c-BN(110) grown on orthorhombic YAlO3(100)
functional: r²SCAN+rVV10
work of separation: 1.87 J m⁻²
minimum atom–atom distance between film and substrate: 1.51 Å
potential step due to the interface dipole: 2.22 eV

film of fcc Pd(110) on orthorhombic Si2N2O(110), lattice match 3
functional: r²SCAN+rVV10 with HSE06 band edges
remark: this method failed a lab check: a barrier's change between two metals on one substrate
Schottky barrier height for electrons: 4.52 eV
Schottky barrier height for holes: 2.14 eV